DFT results

Calculations on an N atom (in C4H12N2Si; bonded to 2 C and Si) of the adsorbed product of the step O-SiH(NMe2)2* + H → O-Si(NMe2)2* + H2 (earlier: SiH(NMe2)3 binds at O-H and loses NMe2 as HNMe2) on α-cristobalite SiO2(101) with 4.9 single silanols per nm² (coverage 0.61 per nm²) with r²SCAN ΔSCF on r²SCAN+rVV10 geometries (remark: not checked against measurements; the product may have lower forms) yield a ΔE$_B$(N 1s) relative to gas-phase 3DMAS (N bound to 2 C and Si) of 0.38 eV, an initial-state contribution to the N 1s core-level shift relative to N bonded to 2 C and Si in gas-phase SiH(NMe2)3 of 1.15 eV and a final-state (screening) part of the N 1s shift (relative to N bonded to 2 C and Si in gaseous SiH(NMe2)3) of -0.77 eV.

With r²SCAN ΔSCF on r²SCAN+rVV10 geometries, we obtain for an N atom (bonded to 3 H, and to Hf of the surface; donating an H bond to O) of intact adsorbed NH3 on bare monoclinic-phase HfO$_2$ (-111) substrate (adsorbed at a surface density of 0.76 × 10¹⁴ per cm²) (remark: not checked against measurements) an E$_B$(N 1s) − E$_B$(N 1s of N bonded to 3 H in gas-phase NH$_3$) of 0.17 eV, a N 1s XPS shift due to initial-state effects, relative to N with 3 bonded H neighbors in NH$_3$ vapor of 2.02 eV and a final-state effect on the N 1s core-electron binding energy shift from N bonded to 3 H in gaseous NH$_3$ of -1.85 eV.

With r²SCAN ΔSCF on r²SCAN+rVV10 geometries, we obtain for an N atom (bonded to 2 C and Si, and to Ru of the surface) of intact adsorbed SiMe3(NEt2) on Ru(0001) (clean surface) (adsorbed at a surface density of 0.99 × 10¹⁴ per cm²) (remark: not checked against measurements) a core-level N 1s binding-energy shift (relative to N bonded to 2 C and Si in gaseous SiMe3(NEt2), after adding the adsorbate-free surface's work function) of 0.75 eV, an initial-state part of the N 1s shift (relative to N bonded to 2 C and Si in gaseous SiMe3(NEt2), after adding the adsorbate-free surface's work function) of 3.17 eV and a final-state (screening) part of the N 1s shift (relative to N bonded to 2 C and Si in gaseous SiMe3(NEt2), after adding the adsorbate-free surface's work function) of -2.42 eV.

Calculations on an N atom (bonded to 2 C and Ta, and to Ga of the surface) of intact adsorbed Ta(NMe2)5 on bare amorphous InGaZnO$_4$ substrate (adsorbed at a surface density of 0.86 × 10¹⁴ per cm²) with r²SCAN ΔSCF on r²SCAN+rVV10 geometries (remark: not checked against measurements; one small patch, and a learned potential made the glass; partly dissociated, with a bond stretched by over 18%; at best metastable, as a reacted form is lower; a bond of the surface opens) yield a core-level N 1s binding-energy shift (relative to N bonded to 2 C and Ta in gaseous Ta(NMe2)5, 1.45, 1.45 and 1.98 Å from its heavy neighbours) of 0.87 eV, an initial-state part of the N 1s shift (relative to N bonded to 2 C and Ta in gaseous Ta(NMe2)5, 1.45, 1.45 and 1.98 Å from its heavy neighbours) of 1.85 eV and a final-state (screening) part of the N 1s shift (relative to N bonded to 2 C and Ta in gaseous Ta(NMe2)5, 1.45, 1.45 and 1.98 Å from its heavy neighbours) of -0.98 eV.

Calculations on the Pt interstitial (Pt$_{\mathrm{i}}$) in beta-Si$_3$N$_4$ (P6$_3$/m, no. 176) (charge 0, atom: N with 3 Si at 1.76 to 1.77 Å and 1 Pt at 2.37 Å, 2.4 Å from the defect) with PBEsol ΔSCF on r²SCAN geometries (remark: such values missed their lab check) yield a N 1s binding energy shift with respect to the corresponding site in the pristine bulk of 0.37 eV and a N 1s core-level binding energy shift relative to the average over N sites in the perfect crystal of 0.46 eV.

Calculations on an N atom (bonded to H, N and C, and to Mo of the surface) of intact adsorbed 1,2,4-triazole on Mo(110) (clean surface) (adsorbed at a surface density of 0.89 × 10¹⁴ per cm²) with r²SCAN ΔSCF on r²SCAN+rVV10 geometries (remark: not checked against measurements) yield a core-level N 1s binding-energy shift (relative to N bonded to H, C and N in gaseous triazole, after adding the adsorbate-free surface's work function) of -2.55 eV, an initial-state part of the N 1s shift (relative to N bonded to H, C and N in gaseous triazole, after adding the adsorbate-free surface's work function) of 0.66 eV and a final-state (screening) part of the N 1s shift (relative to N bonded to H, C and N in gaseous triazole, after adding the adsorbate-free surface's work function) of -3.21 eV.

With PBEsol ΔSCF on r²SCAN geometries, we obtain for the vacancy–N complex (VAs–NAs) in GaAs (charge -1, atom: N with 4 Ga at 2.04 to 2.11 Å, part of the defect) (remark: such values missed their lab check; one k-point can split like atoms by about 0.3 eV) a N 1s core-level binding energy shift relative to substitutional N on the As site in charge state 0 of -0.41 eV.

With HSE06 ΔSCF on r²SCAN+rVV10 geometries, we obtain for an N atom (in C5H5N; bonded to 2 C, and to Si of the surface) of reacted pyridine (inserted into a surface Si-Si bond) on dimerized Si(100) (2×1) with a monolayer of F, one on each dimer atom (adsorbed at a surface density of 0.85 × 10¹⁴ per cm²) (remark: not checked against measurements; other products may be lower) a core-level N 1s binding-energy shift (relative to N bonded to 2 C in gaseous pyridine) of 0.17 eV.